Simulation summary

Calculations on the Bi3Pd2Sr2(100) surface [C2/m] (10.6 Å thin film) with WC yield a vacuum work function of 2.9 eV.

With HSE12, we obtain for the (110) surface of WMo2Co2 [I4mm] (4.4 Å film) (remark: doubtful) a vacuum work function of 4.9 eV.

Calculations on the Ir6MnTi5(001) surface [P2/m] (13.2 Å thin film) with HISS (remark: not the ground state; doubtful) yield a vacuum work function of 4.7 eV.

With PBEsol, we obtain for the (100) surface of BaSc2As2 [I4/mmm] (6.6 Å film) a vacuum work function of 3.4 eV.

With r2SCAN+SOC, we obtain for the (110) surface of Y2ZnAl [P4/mmm] (5.0 Å film) a vacuum work function of 3.4 eV.

Calculations on the (100) surface of Ba2CaReO6 [I4/m] (8.8 Å film) with r2SCAN+SOC yield a vacuum work function of 2.8 eV.

Calculations on the Fe5MnNi6(100) surface [C2/m] (12.2 Å thin film) with PBEsol yield a vacuum work function of 5.0 eV.

Calculations on a (001) film of Ni3Bi2Te2 (about 12 Å thick (on the ordered crystal's own axes), with As for the outermost Bi) with HSE06 yield a vacuum work function of 4.9 eV.

Calculations on the (010) surface of ZrCuGa [Pnma] (8.3 Å film) with LDA yield a vacuum work function of 4.6 eV.

With PBEsol, we obtain for the (100) surface of In3SbTe2 [Immm] (4.3 Å film) a vacuum work function of 4.4 eV.

With HSE06, we obtain for the Rh3Ti(0001) surface [P63/mmc] (10.8 Å thin film) a vacuum work function of 4.5 eV.

Calculations on a (0001) film of Hf2Se (about 12 Å thick) with LDA yield a vacuum work function of 4.5 eV.

With HSE06, we obtain for the (100) surface of TiMn2Ga5 [I4/mmm] (9.5 Å film) (remark: doubtful) a vacuum work function of 4.4 eV.

Calculations on the Ag3In(0001) surface [P63/mmc] (9.5 Å thin film) with HSE06 yield a vacuum work function of 4.4 eV.

Calculations on the Hg5Mn2(100) surface [P4/mbm] (14.6 Å thin film) with HSE06 yield a vacuum work function of 4.1 eV.

With r2SCAN+SOC, we obtain for the Ba2CaSr6(110) surface [C2/m] (10.8 Å thin film) a vacuum work function of 2.3 eV.

Calculations on the As2K2Pt(100) surface [Cmcm] (9.5 Å thin film) with r2SCAN (remark: doubtful) yield a vacuum work function of 2.9 eV.

With LDA, we obtain for Si_Sb (site 2 of 4) in a sheet of Sb4Se3Te3 (1-in-8 replacement) (remark: doubtful) a vacuum work function of 5.0 eV.

Calculations on the AlCu3Ti2(100) surface [Cmmm] (4.1 Å thin film) with BEEF-vdW yield a vacuum work function of 4.5 eV.

Calculations on the (110) surface of LaScGa2 [Fm-3m] (10.0 Å film) with HSE06 yield a vacuum work function of 3.3 eV.

Calculations on a film with its surfaces parallel to the (100) planes of CaIr2ScTa (thickness ~9 Å, Cu replacing the outermost Ir atoms) with PBEsol yield a vacuum work function of 3.3 eV.

With BLYP, we obtain for the CaGaRh2Si(100) surface [P4/nmm] (8.2 Å thin film) a vacuum work function of 3.6 eV.

Calculations on the Cr6Ta7(10-11) surface [R-3m] (12.6 Å thin film) with HSEsol yield a vacuum work function of 4.2 eV.

With PBEsol, we obtain for the MnPt7Si2(100) surface [I4/mmm] (5.9 Å thin film) (remark: not the ground state) a vacuum work function of 5.1 eV.